First-principles data

At the HSE03+SOC level, orthorhombic W2Nb (space group Cmme, #67) shows a calculated Eg of 0.00 eV. At the BLYP level, hexagonal AuV4C2S (space group P-6m2, #187) shows a calculated Eg of 0.00 eV. According to r2SCAN, orthorhombic CrP4 (space group Immm, #71) (remark: doubtful: it relaxed to a cell whose proportions differ from the given one's by over 8%) has a calculated Eg of 0.00 eV. According to HISS, tetragonal Sc4YLa3Sb4 (space group I4mm, #107) has a calculated Eg of 0.00 eV. At the r²SCANh level, monoclinic ordered In0.5Ga0.5S (space group P2_1/m, #11) (+1.6% (010) biaxial strain) shows a calculated Eg of 1.71 eV. According to LDA, Hf2SnPtSe8 (space group P2/m) (+2.4% uniaxial strain along [100], other dimensions held) has a calculated Eg of 0.00 eV. According to HSE06, Sr2Mn2OTe2F2 (space group I4/mmm) (-1% uniaxial strain along [110]) has a calculated Eg of 2.36 eV. At the HSE06 level, hexagonal Sn5Mg (space group P-62m, #189) shows a calculated Eg of 0.00 eV.